Computed values

Task: estimate the r²SCAN with HSE06 band edges result for a film of Ca on AlAs(001) (remark: this method failed a lab check: a barrier's change between two contacts on one III–V crystal; this method failed a lab check: a barrier's change between two nitrides or other such compounds on Si or Ge).
Answer: electron Schottky barrier 0.03 eV and hole Schottky barrier 1.96 eV

Task: estimate the r²SCAN+rVV10 with HSE06 band edges result for monolayer MoTe2 on Tl(0001) (remark: this method failed a lab check: a barrier's change between two contacts, against spectra).
Answer: electron Schottky barrier 0.404 eV and hole Schottky barrier 0.972 eV

Q: What does r²SCAN with HSE06 band edges give for a film of TiRu on CdS(0001) (remark: this method failed its lab check)?
A: The electron Schottky barrier is 0.17 eV and the hole Schottky barrier is 1.99 eV.

Q: What does r²SCAN+rVV10 with HSE06 band edges give for P-6m2 WN(10-10) on P-4m2 AlInAs2(112) [zincblende (110)] (remark: this method failed a lab check: a barrier's change between two metals on one substrate)?
A: The electron Schottky barrier is 0.65 eV and the hole Schottky barrier is 0.75 eV.

Task: estimate the r²SCAN with HSE06 band edges result for a film of NiGe on GaP(001) (remark: this method failed a lab check: a barrier's change between two contacts on one III–V crystal; this method failed a lab check: a barrier's change between two nitrides or other such compounds on Si or Ge).
Answer: electron Schottky barrier 1.30 eV and hole Schottky barrier 0.93 eV

Task: estimate the r²SCAN with HSE06 band edges result for a film of Hf₅Ge₃ on CdTe(001) (remark: this method failed its lab check).
Answer: electron Schottky barrier 0.48 eV and hole Schottky barrier 0.77 eV

Q: What does r²SCAN+rVV10 with HSE06 band edges give for an In(001) contact to monolayer PdSe₂ (remark: the sheet didn't stay whole; this method failed a lab check: a barrier's change between two contacts, against spectra)?
A: The electron Schottky barrier is 0.635 eV and the hole Schottky barrier is 1.61 eV.

Q: What does r²SCAN with HSE06 band edges give for Zr2Ni on O-terminated diamond(110) (remark: this method failed its lab check)?
A: The electron Schottky barrier is 3.29 eV and the hole Schottky barrier is 2.00 eV.